With rev-vdW-DF2//r2SCAN+rVV10, we obtain for the reaction O-H* + HfCp(NMe2)3 → O-Hf(NMe2)3* + CpH (HfCp(NMe2)3 = (cyclopentadienyl)tris(dimethylamido)hafnium) on methylated a-SiO2 (SiOCH model) with 2.8 Si-CH3 and 1.4 OH per nm² (1.45 nm² cell) (remark: r2SCAN+rVV10 missed its lab check on barriers; one patch of a glass that a learned potential made; the slab may have a lower form) a ΔE‡ (from the adsorbed state) of 1.11 eV and a transition-state energy relative to the separated reactants of 0.19 eV.

Calculations on interstitial O2 in low-density a-InGaZnO4 (4.75 g/cm³) (at a site beside a void where it rests at charge 0 as a triplet O2 molecule, with O bonded to no metal, and O bonded to no metal) with hybrid DFT (HSE06) (remark: a learned potential made the glass; not checked against measurements, and a related check on crystals missed; one site in one model) yield an E_CBM - E(0/2−) of 0.28 eV, an E_CBM - E(0/−) of 0.43 eV and an E_CBM - E(−/2−) of 0.13 eV.

With RPBE, we obtain for Ag migration by the vacancy mechanism in Rh (Fm-3m) (path: the lowest for long-range travel, on Rh's site, paired with a vacancy of Rh) (remark: the same calculation in PBEsol missed its lab check) a lowest eigenvalue of the saddle-point elastic dipole tensor relative to the orientation-averaged ground state (positive for lattice expansion) of -1.4 eV, an intermediate principal component of the activation elastic dipole, saddle point minus orientation-averaged ground state (positive if it expands the crystal) of 2.5 eV and a largest eigenvalue of ΔPij = Pij(saddle) − ⟨Pij(ground state)⟩ averaged over orientations (positive for lattice expansion) of 12.5 eV.

With r2SCAN+rVV10, we obtain for the reaction Zr* + F* + H2(g) → ZrH* + HF(g) at a top Zr atom (originally bonded to 6 F) on β-ZrF4(100) surface (1.54 nm² cell) (remark: not checked against measurements) a ligand uptake energy (negative = exothermic) of 2.37 eV.

With a collision-limit estimate on ωB97M(2)//PBE0-D3(BJ), we obtain for the gas-phase reaction NbCl5(NHMe2) → NbCl5 + HNMe2 (remark: not checked against measurements) a maximum possible log10 k∞ at 200 °C, k∞ in s⁻¹ of 5.1, a maximum possible log10 k∞ at 300 °C, k∞ in s⁻¹ of 7.4 and a maximum possible log10 k∞ at 400 °C, k∞ in s⁻¹ of 9.1.

With HSE06-D3(BJ)//r2SCAN+rVV10, we obtain for the ligand transfer O* + COCl2 → O-COCl* + Cl*, which hands Cl to a top Zn atom (originally bonded to 3 O) on bare wz-ZnO(10-10) (1.34 nm² cell) (remark: not checked against measurements) a ΔE‡ relative to the adsorbed state of 0.09 eV, a transition-state energy relative to the separated reactants of -0.70 eV, a backward reaction barrier of 2.45 eV and an overall energy barrier (largest energy rise from any state to any later state) of 0.09 eV.

With rev-vdW-DF2, we obtain for the CH2C/TiSi(210) adsorption system (Si-terminated surface, crystal axes chosen so that b < c < a) an adsorbate net charge from Bader charge analysis of -1.33 e, a work function change upon adsorption at one adsorbate per 0.97 nm² of -0.09 eV and a highest harmonic vibrational frequency of the adsorbate of 3053 cm⁻¹.

Calculations on the gas-phase reaction PH2(OiPr) → PH2 + OiPr with PBE0-D3(BJ) (remark: not checked against measurements) yield a bond dissociation enthalpy at 298 K of 318.0 kJ/mol and a ΔS of reaction at T = 298 K and p = 1 bar of 167 J/(mol K).